{"formula": "[Pd(C2H3O2)(H2O)3]⁺ in aqueous solution", "case": "square planar, singlet, ligand bound by 1 carboxyl O; ligand, in any protonation state: acetate", "xc": "ωB97M-V/SMD//B3LYP-D4 with no outer waters", "IAO-derived charge on the palladium atom [e]": 1.04, "intrinsic atomic orbital charge on the acetate ligand [e]": -0.54, "average intrinsic atomic orbital (IAO) charge per coordinated water molecule [e]": 0.17, "highest IAO charge on any H atom [e]": 0.451}